{"formula": "otherwise H-covered Si(111)", "case": "band of the wag of SiH2 bonded to Cl and Si (one mode per cell) at the reacting site after the step SiH2Cl2(g) → SiH2Cl* + Cl* (at two neighbouring top atoms (bare Si and bare Si)), 1.2 nm² cell", "xc": "GGA-PBEsol", "remark": "the product may have lower forms", "band position (harmonic approximation) [cm^-1]": 757}
{"formula": "(101)-oriented alpha-cristobalite SiO2 with 4.9 Q3 Si-OH surface sites per nm²", "case": "band of the bend of OH bonded to Hf and Si (one mode per cell) at the reacting site before the step O-HfCl3* + H2 → O-HfHCl2* + HCl (earlier: HfCl4 binds at O-H and loses Cl as HCl), in-plane cell area of 1.6 nm²", "xc": "rev-vdW-DF2", "remark": "such values missed their lab check in r2SCAN+rVV10", "band position (harmonic approximation) [cm^-1]": 1123}
{"formula": "amorphous InGaZnO4 slab bearing 6.9 OH per square nanometer of surface", "case": "band of the wag of CH2 bonded to C and N (mixed with the umbrella of CH3 bonded to C; 2 modes per cell) at the reacting site before the step O-SiH2(NEt2)* + H2O → O-SiH2(OH)* + HNEt2 (earlier: SiH2(NEt2)2 binds at O-H and loses NEt2 as HNEt2), in-plane cell area of 1.2 nm²", "xc": "rev-vdW-DF2", "remark": "such values missed their lab check in r2SCAN+rVV10; one small patch, and a learned potential made the glass", "harmonic vibrational frequency (intensity-weighted average) [cm^-1]": 1358}
{"formula": "NH2/NH-terminated β-Si3N4(0001) (6.0 NH2 nm⁻², 6.0 NH nm⁻²)", "case": "band of the rock of NH2 bonded to Si (the higher in wavenumber of 2 such; 3 modes per cell) at the reacting site after the step N-H* + HfI4 → N-HfI3* + HI, in-plane cell area of 1.5 nm²", "xc": "GGA-PBEsol", "remark": "such values missed their lab check in r2SCAN+rVV10; the product may have lower forms", "harmonic vibrational frequency (intensity-weighted average) [cm^-1]": 863}
{"formula": "hydroxylated monoclinic HfO2(-111), with 2.3 terminal OH and 2.3 bridging OH per nm²", "case": "band of the bend of OH bonded to two Hf (the lower in wavenumber of 2 such; one mode per cell) at the reacting site after the step O-H* + ZrCl4 → O-ZrCl3* + HCl, 1.3 nm² cell", "xc": "GGA-PBEsol", "remark": "such values missed their lab check in r2SCAN+rVV10; the product may have lower forms", "band position (harmonic approximation) [cm^-1]": 1028}
{"formula": "Ru(0001) (clean)", "case": "band of the C-H stretch of CH3 bonded to two Ru (the higher in wavenumber of 2 such; one mode per cell) at the reacting site after the step AlMe3 → AlMe2* + Me*, in-plane cell area of 1.0 nm²", "xc": "rev-vdW-DF2", "remark": "such values missed their lab check in r2SCAN+rVV10; the product may have lower forms", "band position (harmonic approximation) [cm^-1]": 2894}
{"formula": "hydroxylated (0001) surface of α-Al2O3 at a bridging OH coverage of 15.3 nm⁻²", "case": "band of the bend of OH bonded to two Al (the 6th highest in wavenumber of 7 such; 3 modes per cell) at the reacting site before the step O-H* + (O)2MoF4* → (O)3MoF3* + HF (earlier: MoF6 binds at O-H and loses F as HF, then the grafted group loses F as HF to another O-H), in-plane cell area of 1.4 nm²", "xc": "r²SCAN+rVV10", "remark": "such values missed their lab check in r2SCAN+rVV10; less sure, as it couples to atoms that were held", "harmonic vibrational frequency (intensity-weighted average) [cm^-1]": 693}
{"formula": "Mo(110) (clean)", "case": "band of the antisymmetric deformation of CH3 bonded to Pt (mixed with the antisymmetric deformation of CH3 bonded to two Mo and Pt; 2 modes per cell) at the reacting site after the step Pt(MeCp)Me3 → Pt(MeCp)Me2* + Me*, in-plane cell area of 1.1 nm²", "xc": "r²SCAN+rVV10", "remark": "such values missed their lab check in r2SCAN+rVV10; other bonds also changed, which the equation doesn't show; the product may have lower forms", "harmonic vibrational frequency (intensity-weighted average) [cm^-1]": 1446, "ω_harm (D in place of H) [cm^-1]": 1052}